| compound | system | method | calculated smallest direct gap [eV] | experimental value |
|---|---|---|---|---|
| AlN | -0.5% biaxial strain in the (0001) plane | GGA-PBE | 4.288 | unstrained AlN (2H, P63mc): band gap = 6.2 eV (300 K) |